cubic RuTe$_2$ by r2SCAN -> r2SCAN electronic dielectric constant 17.77
ordered Mg$_{0.5}$Zn$_{0.5}$Se in Pmn2$_1$, orthorhombic, neutral V$_{Zn}$ by r2SCAN+rVV10 -> vacancy-induced Δμ$_{tot}$ 2 Bohr magnetons
LaRhZn in Pnma by r2SCAN+rVV10 -> ΔH$_f$ -0.69 eV/atom
MnCo3B4 in Pm, (10-1) surface, no spin by r2SCAN -> E$_{surf}$ 3.34 J/m^2